Calculated properties

1. TiNb3CN3 (R3m): r2SCAN+rVV10 mean density of states in a window of roughly ±0.2 eV centred on E_F 0.338 states/eV per atom
2. CaPb3Ge2O8 (C2), -0.5% uniaxial strain along [010]: PET-OMat-S (machine-learned potential) cell volume per atom 16.2 Å³/atom